We ran AMSET (on r2SCAN's bands) on HgCu₃I₃ (C2/m, #12) and found that its μ_e in the photodiode is 55.7 cm² V⁻¹ s⁻¹ and its hole mobility in the photodiode is 12.8 cm² V⁻¹ s⁻¹.
When the (102) surface of AgMg2GaS4 (I-42m) is calculated with r²SCAN, the surface energy per unit area is 0.60 J/m^2.
When a (110) slab of HgYCsSe₃ (Cmcm, #63) is calculated with r²SCAN, the surface energy per unit area is 0.34 J/m^2.
When Al2GeTe (I-42d) is calculated with HSE06, the theoretical lowest direct bandgap is 1.61 eV and the theoretical energy gap including spin-orbit interaction is 1.45 eV.
We ran r2SCAN+rVV10 on a (100) slab of Bi₃Ba₂ (Immm, #71) and found that its vacuum work function is 3.07 eV.
We ran AMSET without the carriers' screening of phonons (r2SCAN's bands fitted to HSE06's, with spin-orbit coupling) on HfTl₂Te₃ (P2₁/m, #11) (temperature: 600, bands: hse06, carriers: holes, doping: 19) and found that its hole mobility at 600 K (AMSET) is 35 cm² V⁻¹ s⁻¹, its AMSET hole mobility along the second-best axis at 600 K is 28 cm² V⁻¹ s⁻¹, its fraction of hole scattering due to polar phonons in the pure crystal at 600 K is 97 %, its 1/τ_POP (holes, pure crystal, 600 K) is 139.6 per ps, its hole drift mobility μ computed using AMSET at a carrier density of 10¹⁹ cm⁻³ and 600 K is 34 cm² V⁻¹ s⁻¹ and its AMSET-predicted p-type electrical conductivity at a carrier density of 10¹⁹ cm⁻³ and T = 600 K is 62 S/cm.
We ran r²SCAN on a (001) slab of CoFe₆Ge (P4/mmm, #123) and found that its surface energy per unit area is 1.96 J/m^2.
We ran Boltzmann equation in r2SCAN on GdAlO3 perovskite (Pnma) (remark: without scattering by spins) and found that its ratio of largest to smallest principal lattice thermal conductivity at 300 K from the phonon Boltzmann equation at the r²SCAN level is 1.28, its r2SCAN BTE phonon thermal conductivity κ_ph in the direction of poorest heat conduction at 300 K is 8.68 W/(m·K) and its κ_l,avg at T = 300 K (r²SCAN) is 9.9 W/(m·K).
We ran GGA-PBEsol on Zr6PtSb2 (P-62m) and found that its phonon contribution to the resistivity at T = 300 K along the best-conducting axis is 20.41 μΩ cm, its resistivity anisotropy ρ_max/ρ_min is 5.10, its electron-phonon resistivity at 77 K in the Ziman approximation is 7.42 μΩ cm, its phonon-limited TCR at 300 K is 0.356 % per K, its Drude relaxation time at 300 K is 10.6 fs and its PBEsol plasma energy is 3.24 eV.
When Zr3W3N (Fd-3m) is calculated with r²SCAN, the ρ is 11.74 g/cm3, the energy relative to the most stable decomposition products is 71 meV per atom, the E_coh is 7.13 eV per atom and the N(E_F) is 0.64 per eV per atom.
When Ga₃Cu₂Y₃ (Cmcm, #63) is calculated with r²SCAN, the bulk resistivity at room temperature is 53.9 μΩ cm.
When the (100) surface of Sr2Pt4ZnSi3 (P-4m2) is calculated with r²SCAN, the surface energy per unit area is 1.00 J/m^2.
When InAg₂ (C2/c, #15) is calculated with r²SCAN, the magnetization M is 0.00 μB/atom.
We ran r²SCAN on BeHg₃Te₄ (P4̄3m, #215) and found that its r2SCAN electron-phonon coupling constant λ at a doping of 0.05 holes per atom is 0.284, its logarithmic average frequency of the Eliashberg function α²F(ω) from r2SCAN with 0.05 doped holes per atom is 6.7 meV, its r2SCAN superconducting transition temperature from anisotropic theory with 0.05 holes per atom is 0.0 K and its r2SCAN-calculated critical temperature for superconductivity at a hole doping level of 0.05 per atom is 0.0 K.
When ordered Mg₀.₇₅Hg₀.₂₅Te (P4̄3m, #215) is calculated with r2SCAN+rVV10 (remark: without LO-TO splitting), the highest phonon wavenumber at q = 0 (without LO–TO splitting) is 271 cm^-1.
We ran r²SCAN on NbVP (Pnma) and found that its magnetization M is 0.00 μB/atom.
We ran r²SCAN on a (210) slab of ScCuBa₂O₄ (P4/mmm, #123) and found that its surface energy per unit area is 1.00 J/m^2.
When a (211) slab of SnInAgS₄ (Imma, #74) is calculated with r2SCAN+rVV10, the surface energy per unit area is 0.61 J/m^2.
When ScFeB4 (Pbam) is calculated with r²SCAN, the volume is 8.6 A^3/atom.
We ran r²SCAN on InY₃O₆ (Ia3̄, #206) (remark: without LO-TO splitting) and found that its highest phonon wavenumber at q = 0 (without LO–TO splitting) is 587 cm^-1.
We ran r2SCAN+U on Mn₂Co₂MgO₈ (Imm2, #44) and found that its phonon mean free path at 50% cumulative lattice thermal conductivity at 300 K (BTE, r2SCAN+U) is 159.6 nm and its 4-phonon to total scattering rate ratio τ_4ph⁻¹/τ_tot⁻¹ for heat-carrying modes (phonon BTE, r2SCAN+U, 300 K) is 1.8 %.
When Sc₅Ge₂ (C2/c, #15) is calculated with r²SCAN, the B_0 is 75 GPa.
When MnAgO₂ (C2/m, #12) is calculated with r2SCAN+U (remark: without scattering by spins), the lattice thermal conductivity along the a axis at 300 K from the Boltzmann transport equation with r2SCAN+U is 9.09 W/(m·K), the lattice thermal conductivity along the b axis at 300 K (BTE, r2SCAN+U) is 33.12 W/(m·K), the κ_ph ∥ c (300 K, BTE, r2SCAN with Hubbard U) is 26.58 W/(m·K), the maximum directional κ_L at 300 K from the r2SCAN+U phonon Boltzmann transport equation is 33.12 W/(m·K) and the average lattice thermal conductivity of the isotopically pure crystal at 300 K (BTE, r2SCAN+U) is 23.31 W/(m·K).
We ran r²SCAN on IrZrGe (Pnma, #62) and found that its E_f is -0.97 eV per atom.
We ran isotropic Eliashberg theory in r2SCAN on Ba7Pd5 (C2/m) and found that its r2SCAN superconducting transition temperature from isotropic Eliashberg theory including any spin-orbit correction is 0.0 K.
When PdCuSbS₃ (P2₁2₁2₁, #19) is calculated with r2SCAN+rVV10, the ρ is 5.48 g/cm3, the energy relative to the most stable decomposition products is -27 meV per atom and the E_coh is 3.85 eV per atom.
We ran vdW-DF3-opt2 on Sc₃AsTe₂ (C2/m, #12) and found that its E_f is -1.31 eV per atom.
When Mo₄Tm₄O₁₁ (Pbam, #55) is calculated with r2SCANh, the E_f is -3.02 eV per atom.
We ran derived from AMSET without the carriers' screening of phonons (r2SCAN's bands fitted to HSE06's, with spin-orbit coupling), and from the phonons' Boltzmann equation (r2SCAN) on GaZn₂CuTe₄ (I4̄2m, #121) and found that its peak p-type ZT at 600 K with the lattice thermal conductivity scaled from 300 K is 0.185.
When TiWB (Cmcm) is calculated with r²SCAN, the shear modulus is 142 GPa and the E is 358 GPa.
We ran r2SCAN, for the best-conducting or the mean polarisation on Ti₄GaN₃ (P6₃/mmc, #194) (remark: above a zero of ε1 at 1.20 eV that is too damped to count) and found that its lowest plasmon resonance energy (max-conductivity or avg. polarization) is 13.70 eV.
We ran r²SCAN on the (100) surface of NaVO2(SeO4)·H2O (P21/c) and found that its surface energy per unit area is 0.23 J/m^2.